Calculated properties

Within r²SCAN, intermetallic W3Rh (Pm-3m, no. 221) is found to have a density of 17.67 g/cm³, a mean distance to the nearest neighbour of 2.791 Å, a lattice constant a of 3.947 Å and a mean distance from the Rh site to its 12 nearest neighbours of 2.791 Å.
Within HSE, cadmium zinc sulfide (Cd6ZnS7) (R3m, no. 160) is found to have a density of 4.634 g/cm³, a mean distance to the nearest neighbour of 2.503 Å, a lattice constant a of 4.112 Å, a lattice constant c of 70.81 Å and a mean distance from the S site to its 4 nearest neighbours of 2.522 Å.
Within r²SCAN, HfZrO4 (P21/c) is found to have a density of 7.308 g/cm³, a mean distance to the nearest neighbour of 2.083 Å, a lattice constant a of 5.823 Å, a lattice constant b of 4.843 Å, a lattice constant c of 5.821 Å and a β of the conventional cell of 112.5 °.
Within r²SCAN, Al5GaN5Sb (R3, no. 146) is found to have a density of 4.271 g/cm³, a mean distance to the nearest neighbour of 1.978 Å, a lattice constant a of 5.756 Å, a lattice constant c of 16.11 Å and a mean distance from the Sb site to its 4 nearest neighbours of 2.451 Å.
Within r²SCAN, TaV2Mn (Immm) is found to have a density of 10.23 g/cm³, a mean distance to the nearest neighbour of 2.563 Å, a lattice constant a of 3.000 Å, a lattice constant b of 4.171 Å, a lattice constant c of 8.763 Å and a mean distance from the V site to its 14 nearest neighbours of 2.789 Å.
Within HSE, rubidium manganese lead sulfide (Rb2MnPbS4) (I-42m, no. 121) (remark: not the ground state) is found to have a density of 4.142 g/cm³, a mean distance to the nearest neighbour of 2.723 Å, a lattice constant a of 8.136 Å, a lattice constant c of 6.799 Å and a mean distance from the Pb site to its 4 nearest neighbours of 2.500 Å.
Within r²SCAN, intermetallic La4ZnIn (P4/mmm, no. 123) is found to have a density of 6.480 g/cm³, a mean distance to the nearest neighbour of 3.320 Å, a lattice constant a of 3.964 Å, a lattice constant c of 12.00 Å and a mean distance from the La site to its first shell of neighbours of 3.568 Å.
molybdenum platinum sulfide (Mo2PtS6) (C2/m, no. 12) was studied in rVV10, where its density equals 5.596 g/cm³, its mean distance to the nearest neighbour equals 2.410 Å, its lattice constant a equals 13.08 Å, its lattice constant b equals 3.388 Å, its lattice constant c equals 8.038 Å and its β of the conventional cell equals 105.1 °.
Ti3AuN (Pm-3m) (+3% biaxial strain in the (001) plane) was studied in r²SCAN, where its density equals 8.140 g/cm³, its mean distance to the nearest neighbour equals 2.237 Å, its shortest distance from N to its first shell of neighbours equals 2.012 Å, its longest distance from N to its first shell of neighbours equals 2.120 Å and its strain normal to the (001) plane equals -2.258 %.
Within r²SCAN, Rh4As4Te3S (Cm, no. 8) is found to have a density of 7.908 g/cm³, a mean distance to the nearest neighbour of 2.491 Å, a lattice constant a of 10.03 Å, a lattice constant b of 7.693 Å, a lattice constant c of 7.860 Å and a β of the conventional cell of 128.8 °.
AlGaB2Sb4 (Amm2, no. 38) was studied in r²SCAN, where its density equals 5.359 g/cm³, its mean distance to the nearest neighbour equals 2.425 Å, its lattice constant a equals 4.004 Å, its lattice constant b equals 8.006 Å, its lattice constant c equals 11.70 Å and its mean distance from the Sb site to its 4 nearest neighbours equals 2.484 Å.
zinc blende MgTe (+1.2% uniaxial strain along [110]) was studied in r²SCAN, where its density equals 3.727 g/cm³, its mean distance to the nearest neighbour equals 2.798 Å, its shortest distance from Te to its first shell of neighbours equals 2.798 Å, its longest distance from Te to its first shell of neighbours equals 2.804 Å and its mean transverse strain equals -0.402 %. Experiment gives unstrained MgTe (hexagonal, P63mc) a density of 3.86 g/cm³.
Within r2SCAN+rVV10, TiSn2S3Se3 (R3, no. 146) is found to have a density of 4.782 g/cm³, a mean distance to the nearest neighbour of 2.526 Å, a lattice constant a of 6.404 Å, a lattice constant c of 18.14 Å and a mean distance from the Sn site to its 6 nearest neighbours of 2.635 Å.
Ba3VSe5 (I4/mcm) was studied in r²SCAN, where its density equals 5.152 g/cm³, its mean distance to the nearest neighbour equals 2.769 Å, its lattice constant a equals 8.786 Å, its lattice constant c equals 14.33 Å and its mean distance from the V site to its 4 nearest neighbours equals 2.320 Å.
Within r²SCAN, scandium titanium indium nitride (Sc5TiIn2N2) (I4/mmm, no. 139) is found to have a density of 5.114 g/cm³, a mean distance to the nearest neighbour of 2.371 Å, a lattice constant a of 6.299 Å, a lattice constant c of 8.679 Å, a mean distance from Ti to its 2 nearest neighbours of 2.122 Å and a mean distance from Sc to its 2 nearest neighbours of 2.226 Å.
AlSbO4 (Cmcm, no. 63) was studied in HSE, where its density equals 5.070 g/cm³, its mean distance to the nearest neighbour equals 1.861 Å, its lattice constant a equals 5.410 Å, its lattice constant b equals 8.643 Å, its lattice constant c equals 5.960 Å and its mean distance from the Sb site to its 4 nearest neighbours equals 1.884 Å.